- triclinic LiAg$_{7}$Hf$_{4}$(PO$_{4}$)$_{8}$ (#1): r2SCANh calculated E$_{gap}$ 3.8 eV
- AgSn2Sb3 (Cc): r²SCAN calculated E$_{gap}$ 0.0 eV
- TiSn5O12 (Cmmm): r²SCAN calculated E$_{gap}$ 2.4 eV
- tetragonal ScNbNi$_{2}$Sn$_{2}$ (#122): DD-RSH-CAM with spin-orbit coupling calculated E$_{gap}$ 0.4 eV
- rhombohedral Bi$_{2}$SnTe$_{4}$ (#166): HSE (remark: without spin-orbit coupling) calculated E$_{gap}$ 0.8 eV
- orthorhombic TiSn$_{15}$O$_{32}$ (#69): B3LYP calculated E$_{gap}$ 3.1 eV
- rhombohedral ordered Hg$_{0.5}$Zn$_{0.5}$S (#160): r2SCANh calculated E$_{gap}$ 1.4 eV
- CsCl-type CsAu: HSE calculated E$_{gap}$ 1.2 eV [measured: optical gap 2.6 eV (CsCl type, 298 K)]